Crystal  Space group  Method  Remark  E_form [eV per atom]
ordered Si0.5Sn0.5  I-4m2, tetragonal  DFT (r2SCAN)  -  0.47
Co2La2Ge  R-3m, rhombohedral  DFT (PBEsol)  -  -0.32
AlIn2Sb3  Cmcm, orthorhombic  DFT (LDA)  doubtful: it includes the strain energy of another functional's geometry  0.00
SnZnCdMgS4  I-4, tetragonal  DFT (r2SCAN)  -  -0.85
PdPtSi2  Pmc21, orthorhombic  DFT (r2SCAN)  -  -0.60
VGe2  I4/mmm  RPA@r2SCAN  -  -0.12
PtIrBa2O6  Fm-3m, cubic  mBEEF  -  -1.54
Co5Al4  I4/mmm, tetragonal  GAM  -  -0.26